DFT results

[r²SCAN ΔSCF on r²SCAN+rVV10 geometries] bare Mo(110), surface Mo atom (bonded to H and 10 Mo, and to C of the adsorbate; level with the adsorbate-free surface's top heavy atom; one of 2 alike) beside reacted SiMe2(NMe2)2 (split into C5H15N2Si (on Mo) and CH3 (on Mo)), coverage 0.89 per nm² (remark: its lab check passed, but had no case like this; other products may be lower): core-level Mo 3d5/2 binding energy (from the Fermi level, calibrated to one measured line) = 227.73 eV, core-level Mo 3d5/2 binding-energy shift (relative to the substrate's own line) = -0.16 eV, initial-state part of the Mo 3d5/2 shift (relative to the substrate's own line) = -0.05 eV, final-state (screening) part of the Mo 3d5/2 shift (relative to the substrate's own line) = -0.11 eV